- aluminium nitride, beryllium-on-aluminum substitution paired with a missing nitrogen atom (Be(Al)–v(N)), charge +1, Cs symmetry, atom: the defect's Be, with 3 N as neighbours: HSE06 at r2SCAN's lattice single-atom (Einstein) wavenumber (stiffest axis, with all other atoms held) 688 cm-1
- magnesium monoxide, boron-on-magnesium substitution paired with a nitrogen-on-oxygen substitution (B(Mg)–N(O)), charge -2, C4v symmetry, atom: the defect's N, with 1 B and 5 Mg as neighbours: DFT (r2SCAN) single-atom (Einstein) wavenumber (stiffest axis, with all other atoms held) 1055 cm-1, single-atom (Einstein) wavenumber (middle axis, with all other atoms held) 440 cm-1, single-atom (Einstein) wavenumber (softest axis, with all other atoms held) 440 cm-1